Nb₂Se₂IBr (Imm2) was studied in r2SCAN+rVV10, where its iodine electric field gradient (V_zz) equals -18.6 ×10²¹ V/m², its quadrupole asymmetry parameter for iodine equals 0.08, its magnitude of e²qQ/h at the I site equals 309 MHz, its position of the highest-frequency peak in the iodine NQR spectrum equals 92.5 MHz, its bromine electric field gradient (V_zz) equals -13.8 ×10²¹ V/m² and its quadrupole asymmetry parameter for bromine equals 0.09.